hydroxylated monoclinic HfO₂(-111) surface (2.3 terminal OH/nm², 2.3 bridging OH/nm²), surface Hf atom (bonded to 6 O, and to O of the adsorbate; 1.6 Å below the adsorbate-free surface's top heavy atom) beside the adsorbed product of the step O-H* + O-Hf(OH)3* → (O)2Hf(OH)2* + H2O (earlier: HfCl4 binds at O-H and loses Cl as HCl, then H2O replaces the grafted group's Cl with OH, releasing HCl (three times)), surface coverage 0.76 nm⁻² | PBEsol ΔSCF on r2SCAN+rVV10 geometries (remark: its lab check passed, but had no case like this; the product may have lower forms; less sure for a transition metal in a compound) | ΔBE(Hf 4f7/2) vs. the substrate peak: 0.28 eV